First-principles data

Task: estimate the r2SCAN meta-GGA result for Cd1 Na2 S1 Se3 Sn1 (space group No. 8).
Answer: G_Hill 6.83 GPa, Hill Young's modulus E_H 19.15 GPa, Poisson's ratio from the Hill-averaged bulk and shear moduli 0.401, polycrystalline P-wave velocity 3.280 km s⁻¹ and aggregate shear-wave velocity V_S 1.334 km s⁻¹

Task: estimate the PET-MAD-S 1.6+D3(BJ) (machine-learned potential) result for Be3 Hg1 S3 Te1 (space group No. 156).
Answer: G_Hill 35.28 GPa, Hill Young's modulus E_H 90.72 GPa, C11 110.8 GPa, C12 42.65 GPa, C13 41.42 GPa and C33 174.6 GPa

Q: What does SevenNet-l3i5 (machine-learned potential) give for VCr2MgB4 (vanadium chromium magnesium boride) (space group No. 47)?
A: The G_Hill is 107.7 GPa, the Hill Young's modulus E_H is 262.0 GPa, the Poisson's ratio from the Hill-averaged bulk and shear moduli is 0.217, the polycrystalline P-wave velocity is 7.787 km s⁻¹, the aggregate shear-wave velocity V_S is 4.682 km s⁻¹ and the θ_D from the mean sound velocity is 730.4 K.

Task: estimate the PET-MAD-S 1.6+D3(BJ) (machine-learned potential) result for In2 Se1 Te1 (space group No. 186).
Answer: G_Hill 13.91 GPa, Hill Young's modulus E_H 35.49 GPa, C11 60.98 GPa, C12 20.01 GPa, C13 11.77 GPa and C33 37.77 GPa

Q: What does DFT (PBEsol) give for beta1-K2UF6?
A: The G_Hill is 21.45 GPa, the Hill Young's modulus E_H is 56.15 GPa, the largest local magnetic moment (spin contribution) is 1.671 μ_B, the Poisson's ratio from the Hill-averaged bulk and shear moduli is 0.309, the polycrystalline P-wave velocity is 3.851 km s⁻¹ and the aggregate shear-wave velocity V_S is 2.025 km s⁻¹.

Q: What does MACE-MPA-0 (machine-learned potential) give for YSc4AlN6 (yttrium scandium aluminum nitride) (space group No. 156)?
A: The G_Hill is 138.3 GPa, the Hill Young's modulus E_H is 333.8 GPa, the C11 is 380.2 GPa, the C12 is 105.6 GPa, the C13 is 79.03 GPa and the C33 is 416.5 GPa.

Task: estimate the DFT (PBEsol) result for NbIr3Ga2 (space group P4/mmm) (at 5 GPa) (remark: doubtful).
Answer: G_Hill 123.4 GPa, Hill Young's modulus E_H 323.7 GPa, C11 473.6 GPa, C12 165.6 GPa, Poisson's ratio from the Hill-averaged bulk and shear moduli 0.312 and polycrystalline P-wave velocity 5.323 km s⁻¹

Task: estimate the PET-OMat-S (machine-learned potential) result for Ba3 Bi1 Na3 Sb2 (space group No. 189).
Answer: G_Hill 15.76 GPa, Hill Young's modulus E_H 38.77 GPa, C11 38.53 GPa, C12 12.52 GPa, C13 16.35 GPa and C33 51.13 GPa

Task: estimate the PET-OMat-S (machine-learned potential) result for KErS2 (potassium erbium sulfide) (space group No. 194).
Answer: G_Hill 27.66 GPa, Hill Young's modulus E_H 68.41 GPa, C11 89.61 GPa, C12 26.49 GPa, C13 21.36 GPa and C33 74.23 GPa

Task: estimate the MACE-MPA-0 (machine-learned potential) result for Cs2ThBr6 (cesium thorium bromide) (space group No. 225).
Answer: G_Hill 4.31 GPa, Hill Young's modulus E_H 10.92 GPa, C11 14.52 GPa, C12 4.40 GPa, C44 3.88 GPa and Poisson's ratio from the Hill-averaged bulk and shear moduli 0.266

Q: What does PET-OMAD-S (machine-learned potential) give for Mg5Cd intermetallic (space group No. 38)?
A: The G_Hill is 18.92 GPa, the Hill Young's modulus E_H is 48.80 GPa, the Poisson's ratio from the Hill-averaged bulk and shear moduli is 0.290, the polycrystalline P-wave velocity is 4.629 km s⁻¹, the aggregate shear-wave velocity V_S is 2.517 km s⁻¹ and the θ_D from the mean sound velocity is 299.8 K.

Task: estimate the DFT (PBEsol) result for Hf4ZrAg5 intermetallic (space group No. 123).
Answer: G_Hill 26.04 GPa, Hill Young's modulus E_H 72.91 GPa, C11 125.1 GPa, C12 117.0 GPa, C13 113.5 GPa and C33 172.3 GPa